We ran PBEsol on SnS-structured monolayer GeS (polar mode amplitude set to zero at the polar-phase cell parameters, biaxial strain -4%) (remark: not checked against measurements) and found that its ΔE vs. the polar structure is 32.81 meV per 4-atom cell.